Calculated properties

## Al23O7 (#156)
PBEsol results
density: 3.02 g/cm³
energy above competing phases: 80 meV/atom
states at Fermi level: 0.25 per eV per atom

## LiMgZnAlS4 (Pc)
r2SCAN results
density: 2.56 g/cm³
energy above competing phases: 9 meV/atom
cohesive energy: 3.91 eV/atom

## WO2 (Pbcn)
r2SCAN+U results
density: 10.26 g/cm³
lab value: WO2 (δ, P21/c): density = 10.82 g/cm³ (theoretical (X-ray) density)

## YAlO3 (Ia-3)
r2SCAN results
density: 4.67 g/cm³
energy above competing phases: 49 meV/atom
cohesive energy: 6.83 eV/atom
lab value: YAlO3 (perovskite, Pnma): density = 5.37 g/cm³ (single crystal)

## K4W3Mo3O20 (#4)
r2SCAN+U+rVV10 results
density: 5.02 g/cm³
energy above competing phases: 24 meV/atom

## Nb2S3 (#62)
r2SCAN results
density: 5.09 g/cm³
energy above competing phases: 68 meV/atom
cohesive energy: 5.62 eV/atom
states at Fermi level: 0.25 per eV per atom
lab value: Nb2S3 (phase not stated): density = 5.9 g/cm³ (pycnometry)

## LiAlSi7C8 (#8)
r2SCAN+rVV10 results
density: 3.14 g/cm³
energy above competing phases: 96 meV/atom
cohesive energy: 6.14 eV/atom

## Ba2Ru3Ga8 (#12)
SCAN results
density: 6.67 g/cm³
states at Fermi level: 0.21 per eV per atom

## C3S2 (Cmce)
r2SCAN+rVV10 results
density: 1.63 g/cm³
energy above competing phases: 658 meV/atom
cohesive energy: 5.19 eV/atom

## KHf20HTe8 (#1)
r2SCAN+rVV10 results
density: 10.48 g/cm³
energy above competing phases: 28 meV/atom
cohesive energy: 5.74 eV/atom
states at Fermi level: 0.46 per eV per atom

## HfTi2Os (#225)
r2SCAN results
density: 11.53 g/cm³
energy above competing phases: 209 meV/atom
cohesive energy: 6.19 eV/atom
states at Fermi level: 1.00 per eV per atom

## Li4Lu5Zr10N20 (C2/m)
PBEsol results
density: 7.25 g/cm³
energy above competing phases: 88 meV/atom
states at Fermi level: 0.17 per eV per atom